| crystal | symmetry | theory | remark | result |
|---|---|---|---|---|
| sodium metaborate | R-3c | r2SCAN meta-GGA | - | number of electrons in occupied 2p states per B atom 1.1; occupied B 2p band center relative to the valence band maximum -5.10 eV; number of electrons in occupied 2p states per O atom 5.0; occupied O 2p band center relative to the valence band maximum -3.09 eV |
| YPtCuSi2 | I-4m2 | r2SCAN meta-GGA | - | ⟨V_Bader⟩(Y) 14.8 Å³; ⟨V_Bader⟩(Pt) 22.9 Å³; ⟨V_Bader⟩(Cu) 13.2 Å³; ⟨V_Bader⟩(Si) 15.4 Å³ |
| NiRh2Ir2 | Immm | r2SCAN meta-GGA | - | ⟨V_Bader⟩(Ni) 9.7 Å³; ⟨V_Bader⟩(Rh) 13.3 Å³; ⟨V_Bader⟩(Ir) 15.2 Å³ |
| ScNi2P2 | P4/nmm | r2SCAN meta-GGA | - | product of resistivity and electron mean free path along the least favourable axis 27.0 ×10⁻¹⁶ Ω m² |
| MnPd6Cu2 | C2/m | r2SCAN meta-GGA | - | bulk modulus 169 GPa |
| SrFeSbO5 | C2/c | r2SCAN+U | elastically unstable | C46 33.0 GPa |
| Ti4WRu3 | P4/mmm | r2SCAN meta-GGA | - | nearest-neighbour bond length d(Ti–Ru) 2.65 Å; nearest-neighbour bond length d(Ti–W) 2.73 Å |
| Cs2AgPuBr6 | Fm-3m | r2SCAN+rVV10 | - | nearest-neighbour bond length d(Ag–Br) 2.80 Å; nearest-neighbour bond length d(Pu–Br) 2.84 Å; nearest-neighbour bond length d(Cs–Br) 3.99 Å |
| CsRbGd2Te4 | P-6m2 | r2SCAN+rVV10 | - | m_h (∥ ab) 0.50 mₑ |
| KCu(HSeO3)2Br | P2/c | r2SCAN meta-GGA | - | effective electron mass at 13° to the [10−1] direction 11 mₑ; effective electron mass at 16° to the [101] direction 15 mₑ |
| CaNiCN | P4/nmm | r2SCAN meta-GGA | - | product of resistivity and electron mean free path along the least favourable axis 24.2 ×10⁻¹⁶ Ω m² |
| Ba3V4(PO4)6 | P21 | r2SCAN+U | - | depth of the other spin channel's band edge below the valence band maximum 1.75 eV; conduction band edge splitting ΔE_c between spin channels 1.26 eV |
| Ca2Ni4GaGe3 | P-4m2 | r2SCAN meta-GGA | - | product of resistivity and electron mean free path along the least favourable axis 19.5 ×10⁻¹⁶ Ω m² |
| CaLaNi2P2 | P-3m1 | r2SCAN meta-GGA | - | average QTAIM charge of Ca 1.42 e; average QTAIM charge of La 1.56 e; average QTAIM charge of Ni -0.29 e; average QTAIM charge of P -1.20 e |
| BaCuSn2Se4 | Cmcm | r2SCAN+rVV10 | - | interband part of Im ε(ω) at a photon energy of 3 eV 19; interband part of Im ε(ω) at a photon energy of 5 eV 9.7 |
| Pd6B | Fddd | r2SCAN meta-GGA | - | number of electrons in occupied 4d states per Pd atom 9.3; Pd 4d-band center vs. E_F (occupied states) -2.49 eV; number of electrons in occupied 2p states per B atom 2.2; B 2p-band center vs. E_F (occupied states) -4.96 eV |